Calculated properties

| Compound | Space group | Case | Functional | Remark | Result |
|---|---|---|---|---|---|
| La$_{27}$RuIr$_{17}$ (101) | P1 | - | DFT-r2SCAN | - | γ$_{surf}$ 0.77 J m-2 |
| Nb3O | R-3c | - | DFT-r2SCAN | −2.25 eV on another face | r²SCAN adsorption energy of F -2.834 eV |
| Sc2Te3 | Fddd | - | DFT-HSE06 | - | theoretical min. direct gap 0.60 eV; theoretical band gap with SOC 0.25 eV |
| Li3LaPt2 | C2/m | (310) surface | DFT-r2SCAN | - | work function Φ 2.85 eV |